CdTe (F-43m), under (111)[-1-12] shear, all other stress components relaxed by r2SCAN meta-GGA => volume change (at 1.4% shear strain) 0.0 %, volume change (at 3.5% shear strain) 0.0 %, volume change (at 7% shear strain) -0.2 %, volume change (at 10.5% shear strain) -0.3 %, volume change (at 14% shear strain) -0.6 %, volume change (at 17.5% shear strain) -0.9 %
second intermediate in the aqueous cleavage of the Ge-N bond of GeF3-NHGe(OH)3 (a cluster model of the oxidised surface of a nitride of Ge) by HF2⁻, 3 further explicit waters, etchant at 1 mol/L, associative path; at this point: adduct by B3LYP-D4/C-PCM => Ge-N distance (bond to the leaving group) 1.832 Å, Ge-O distance (new bond) 1.799 Å, angle between the new bond and the bond to the leaving group 125 degrees
4H-CSi, C on the Si site complexed with substitutional N on the C site, lowest-energy configuration for each charge state by r2SCAN meta-GGA (remark: not checked against measurements) => relaxation volume (charge -1, Fermi level at the valence band top) -7.0 Å³, relaxation volume (charge -1, Fermi level at the conduction band bottom) -7.4 Å³, slope of the formation energy with tensile biaxial strain in the (001) plane (charge -1, Fermi level at the valence band top) 135 meV/%, slope of the formation energy with tensile strain under uniaxial stress along [100] (charge -1, Fermi level at the valence band top, minimum over orientations) -9 meV/%, slope of the formation energy with tensile strain under uniaxial stress along [100] (charge -1, Fermi level at the valence band top, maximum over orientations) 180 meV/%
β-Ga2O3, substitutional Bi on the Ga site, at the Ga site with 6 O neighbors (average distance 2.00 Å), spin moment 0 μB in the +2 charge state and 1 μB in the +1 charge state by HISS (remark: such values missed their lab check) => vertical emission energy if radiative (electron capture at charge +2) 1.24 eV, vertical photoionization energy (electron release from charge +1) 4.02 eV
the reaction CH3CH(CH3)OH* → CH3CH(CH3)O* + H* on Rh(111) precovered with 1.9 (MeCp) per nm², 1.57 nm² cell by optB88-vdW//rev-vdW-DF2 (remark: the same calculation in rev-vdW-DF2 missed its lab check on clean surfaces' barriers) => activation barrier from the adsorbed reactant 0.64 eV
amorphous In-Ga mixed oxide with a molar In-to-Ga ratio of 1:1, Ga atom (bonded to 4 O at 1.79 to 1.94 Å), sample 6, generated by quenching, no defect introduced by LAK on r2SCAN geometries (remark: such values missed their lab check; a learned potential made the glass) => quadrupole coupling C_Q of ⁷¹Ga -27.8 MHz
the reaction Si3H8* + I* → SiH3SiH2SiH2* + HI* on Si-terminated NbSi2(10-12) precovered with 5.2 I per nm², 1.53 nm² cell by r2SCAN+rVV10//rev-vdW-DF2 (remark: the same calculation in rev-vdW-DF2 missed its lab check on clean surfaces' barriers; the barrier may be too high, as the path starts above the reactants' lowest state; the surface itself rearranges; it binds differently on the clean surface; the clean surface's value is doubtful) => energy of the transition state less that on the clean surface, both relative to the gas 1.81 eV
reactant complex (RC) for RhCl3 + CH3CH(CH3)OH → Rh(CH3CH(CH3)O)Cl2 + HCl (protolysis, gas phase), 2S+1 = 1 by ωB97X-D3(BJ) => H-Cl distance (bond that the reaction forms) 2.53 Å, H-Cl Mayer bond order (bond that the reaction forms) 0.04